Simulation summary

| formula | space group | method | calculated band gap [eV] |
|---|---|---|---|
| orthorhombic Cu3TaS2Te2 | #35 | HSE | 1.95 |